## amorphous Ge34S33Te33
r²SCAN with HSE06's shift results
remark: a learned potential made the glass
refractive index at a wavelength of 1550 nm: 3.051

## melt-quenched amorphous Si–Al–O–N (25.7 at.% Si, 11 at.% Al, 53.8 at.% O and 9.5 at.% N)
r²SCAN+rVV10 results
remark: a learned potential made the glass
material density: 2.609 g/cc
elastic modulus: 107 GPa
mean cation coordination number: 4.06
average bond length: 1.694 Å
formation energy per atom (E_form): -2.67 eV atom⁻¹

## melt-quenched amorphous Ge–Ta–Ti–O (22.8 at.% Ge, 4.9 at.% Ta, 4.9 at.% Ti and 67.5 at.% O)
r²SCAN+rVV10 results
remark: a learned potential made the glass
material density: 4.398 g/cc
elastic modulus: 58.1 GPa
mean cation coordination number: 4.43
average bond length: 1.801 Å
formation energy per atom (E_form): -2.15 eV atom⁻¹

## amorphous In37Si26Sn20Zn17 oxide
r²SCAN with HSE06's shift results
remark: a learned potential made the glass
refractive index at a wavelength of 633 nm: 1.911

## amorphous Al72Zr22Hf6 oxynitride with 37% N
r²SCAN+rVV10 results
remark: a learned potential made the glass
material density: 4.214 g/cc
elastic modulus: 163 GPa
mean cation coordination number: 4.71
average bond length: 1.944 Å
formation energy per atom (E_form): -2.57 eV atom⁻¹

## melt-quenched amorphous Si–Sr–Y–O–N (17.9 at.% Si, 12.3 at.% Sr, 12.3 at.% Y, 39.1 at.% O and 18.4 at.% N)
a learned potential results
mass density ρ_m: 4.056 g/cc
atom density: 68.55 atoms/nm³
mean cation coordination number: 5.475

## melt-quenched amorphous Si:H (73 at.% Si and 27 at.% H, 2.156 g/cc)
r²SCAN+rVV10 results
remark: a learned potential made the glass
elastic modulus: 88.0 GPa
average bond length: 2.336 Å
formation energy per atom (E_form): 0.217 eV atom⁻¹
pressure (p): 2.8 GPa

## a-WMoSi (atomic ratio W:Mo:Si = 42:31:27)
DFT (r2SCAN) results
remark: a learned potential made the glass
material density: 12.51 g/cc
mean coordination number: 12.5
average bond length: 2.807 Å
formation energy per atom (E_form): 0.0833 eV atom⁻¹

## melt-quenched amorphous SiC (2.694 g/cc)
DFT (r2SCAN) results
remark: a learned potential made the glass
static dielectric constant ε_0: 14.0

## amorphous Al44Ta31Hf25 oxide
r²SCAN with HSE06's shift results
remark: a learned potential made the glass
calculated optical band gap (Tauc): 4.96 eV
refractive index at a wavelength of 633 nm: 1.957

## melt-quenched amorphous Hf–La–Zr–Nb–O (11 at.% Hf, 10.3 at.% La, 9.7 at.% Zr, 3.4 at.% Nb and 65.5 at.% O)
DFT (r2SCAN) results
remark: a learned potential made the glass
static dielectric constant ε_0: 22.7

## amorphous Fe57Co32B11
DFT (r2SCAN) results
remark: a learned potential made the glass
material density: 7.862 g/cc
mean coordination number: 12.4
average bond length: 2.500 Å
formation energy per atom (E_form): 0.0415 eV atom⁻¹

## melt-quenched amorphous In–Ga–O (30.4 at.% In, 9.6 at.% Ga and 60 at.% O)
DFT (r2SCAN) results
remark: a learned potential made the glass
static dielectric constant ε_0: 14.5

## melt-quenched amorphous Hf–La–O–N (25.1 at.% Hf, 15.4 at.% La, 31.5 at.% O and 27.9 at.% N)
r²SCAN+rVV10 results
remark: a learned potential made the glass
material density: 8.225 g/cc
elastic modulus: 104 GPa
mean cation coordination number: 5.73
average bond length: 2.279 Å
formation energy per atom (E_form): -2.72 eV atom⁻¹

## amorphous Ni66Mo25B9
DFT (r2SCAN) results
remark: a learned potential made the glass
material density: 9.244 g/cc
mean coordination number: 12.0
average bond length: 2.513 Å
formation energy per atom (E_form): 0.0618 eV atom⁻¹

## amorphous Ge40Si13Te36Se11
r²SCAN+rVV10 results
remark: a learned potential made the glass
material density: 4.936 g/cc
elastic modulus: 32.1 GPa
mean coordination number: 3.05
average bond length: 2.564 Å
formation energy per atom (E_form): 0.0266 eV atom⁻¹

## a-CoSiB (atomic ratio Co:Si:B = 67:20:13)
DFT (r2SCAN) results
remark: a learned potential made the glass
material density: 7.569 g/cc
mean coordination number: 12.0
average bond length: 2.434 Å
formation energy per atom (E_form): -0.103 eV atom⁻¹

## amorphous Ge18Sn13Sb6Se63
r²SCAN with HSE06's shift results
remark: a learned potential made the glass
refractive index at a wavelength of 1550 nm: 2.844

## melt-quenched amorphous Ta–Te–O (22 at.% Ta, 7.7 at.% Te and 70.3 at.% O)
r²SCAN+rVV10 results
remark: a learned potential made the glass
material density: 6.925 g/cc
elastic modulus: 72.8 GPa
mean cation coordination number: 5.21
average bond length: 1.952 Å
formation energy per atom (E_form): -2.57 eV atom⁻¹

## amorphous Sb30As10Te42Se18
r²SCAN+rVV10 results
remark: a learned potential made the glass
material density: 5.596 g/cc
elastic modulus: 21.1 GPa
mean coordination number: 2.61
average bond length: 2.779 Å
formation energy per atom (E_form): -0.0221 eV atom⁻¹

## melt-quenched amorphous C:H (80 at.% C and 20 at.% H, 2.219 g/cc)
r²SCAN+rVV10 results
remark: a learned potential made the glass
elastic modulus: 251 GPa
mean coordination number: 3.24
average bond length: 1.446 Å
formation energy per atom (E_form): 0.373 eV atom⁻¹
pressure (p): 6.7 GPa

## melt-quenched amorphous Si–Al–O (19.5 at.% Si, 16.6 at.% Al and 63.9 at.% O)
DFT (r2SCAN) results
remark: a learned potential made the glass
static dielectric constant ε_0: 5.62

## melt-quenched amorphous Hf–La–Al–Zr–O–N (14.5 at.% Hf, 12.2 at.% La, 9.8 at.% Al, 2.7 at.% Zr, 47.4 at.% O and 13.4 at.% N)
r²SCAN+rVV10 results
remark: a learned potential made the glass
material density: 6.857 g/cc
elastic modulus: 114 GPa
mean cation coordination number: 5.76
average bond length: 2.212 Å
formation energy per atom (E_form): -3.14 eV atom⁻¹

## melt-quenched amorphous Ti–Hf–O (25.3 at.% Ti, 8 at.% Hf and 66.7 at.% O)
DFT (r2SCAN) results
remark: a learned potential made the glass
static dielectric constant ε_0: 27.6

## amorphous Zr63Al27Hf10 oxynitride with 50% N
r²SCAN+rVV10 results
remark: a learned potential made the glass
material density: 5.542 g/cc
elastic modulus: 149 GPa
mean cation coordination number: 5.43
average bond length: 2.091 Å
formation energy per atom (E_form): -2.51 eV atom⁻¹

## melt-quenched amorphous Si–K–O (28.6 at.% Si, 9.5 at.% K and 61.9 at.% O)
r²SCAN+rVV10 results
remark: a learned potential made the glass
material density: 2.192 g/cc
elastic modulus: 39.7 GPa
mean cation coordination number: 4.56
average bond length: 2.040 Å
formation energy per atom (E_form): -2.86 eV atom⁻¹

## melt-quenched amorphous Sn–Zn–O (20 at.% Sn, 20 at.% Zn and 60 at.% O)
r²SCAN+rVV10 results
remark: a learned potential made the glass
material density: 6.258 g/cc
elastic modulus: 122 GPa
mean cation coordination number: 5.19
average bond length: 2.044 Å
formation energy per atom (E_form): -1.70 eV atom⁻¹

## melt-quenched amorphous GeSbSe (atomic ratio Ge:Sb:Se = 16:34:50)
DFT (r2SCAN) results
remark: a learned potential made the glass
static dielectric constant ε_0: 23.7

## a-CoZrW (atomic ratio Co:Zr:W = 84:11:5)
DFT (r2SCAN) results
remark: a learned potential made the glass
material density: 9.240 g/cc
average bond length: 2.594 Å
formation energy per atom (E_form): 0.0602 eV atom⁻¹

## melt-quenched amorphous Al–Si–O (29.4 at.% Al, 8.8 at.% Si and 61.8 at.% O)
DFT (r2SCAN) results
remark: a learned potential made the glass
static dielectric constant ε_0: 7.32

## melt-quenched amorphous InGeTe (atomic ratio In:Ge:Te = 11:40:49)
r²SCAN+rVV10 results
remark: a learned potential made the glass
material density: 5.636 g/cc
elastic modulus: 31.0 GPa
mean coordination number: 3.18
average bond length: 2.760 Å
formation energy per atom (E_form): -0.0146 eV atom⁻¹

## melt-quenched amorphous Si–Hf–Zr–Ta–O (16.3 at.% Si, 6.2 at.% Hf, 5.9 at.% Zr, 4.2 at.% Ta and 67.4 at.% O)
DFT (r2SCAN) results
remark: a learned potential made the glass
static dielectric constant ε_0: 9.22